| crystal | system | theory | remark | result |
|---|---|---|---|---|
| amorphous Zr2Al2O7 | P on Al's site | HSE06 | this method missed its lab check; a learned potential made the glass; only 3 of 6 sites gave a value | standard deviation over sites of the vertical charge transition level above the VBM, charge +1 to +2 0.70 eV; standard deviation over sites of the vertical charge transition level above the VBM, charge +1 to 0 0.48 eV |
| a-Ge26Se61S13 | - | r2SCAN+rVV10 | a learned potential made the glass; this method failed its lab check; its conductivities tend to be low | kAF (T = 300 K) 0.134 W/(m·K); thermal diffusivity α at 300 K 0.106 mm²/s |
| a-(HfO2)0.93(TiO2)0.07 | - | r2SCAN with HSE06's shift | a learned potential made the glass | calculated Tauc gap energy ET 4.573 eV; n (λ = 633 nm) 2.109 |
| amorphous Zr42Te58 oxide | - | r2SCAN+rVV10 | a learned potential made the glass | high-frequency dielectric constant ε∞ 4.33; total static dielectric constant 18.1 |
| amorphous Si81B19 oxynitride with 50% N | - | r2SCAN with HSE06's shift | a learned potential made the glass | calculated Tauc gap energy ET 5.030 eV; n (λ = 633 nm) 1.728 |
| a-(Ga2O3)0.739(SiO2)0.261 | - | r²SCAN | a learned potential made the glass | static relative permittivity εr 10.721 |
| a-(TiO2)0.762(Nb2O5)0.105(HfO2)0.133 | - | r2SCAN+rVV10 | a learned potential made the glass; this method failed its lab check; its conductivities tend to be low | κAF at 100 K 0.464 W/(m·K); κAF at 150 K 0.678 W/(m·K); κAF at 200 K 0.836 W/(m·K); κAF at 250 K 0.951 W/(m·K); κAF at 400 K 1.14 W/(m·K); κAF at 500 K 1.20 W/(m·K) |
| a-La40O60 (at.%) | Al-for-La substitution (Al_{La}), site-averaged | HSE06 | this method missed its lab check; a learned potential made the glass; only 3 of 6 sites gave a value | vertical defect level above Ev, charge state +1 to 0 2.29 eV; vertical trap depth below the conduction band edge for q = +1 → 0 2.48 eV |